- Y3Cu2 in Cmmm: LDA calculated energy gap 0.0 eV
- MgAu₂O₄ in No. 88: r²SCAN+D3(BJ) ΔH_f -1.0 eV/atom
- In3AlP3As in Amm2, +2.4% biaxial strain in the (010) plane, other dimensions held: DD-RSH-CAM calculated energy gap 1.3 eV
- Co₄FeNi₃ in No. 229: SevenNet-l3i5 (machine-learned potential) lowest Γ-point phonon frequency excluding acoustic modes (imaginary reported as negative) -133.8 1/cm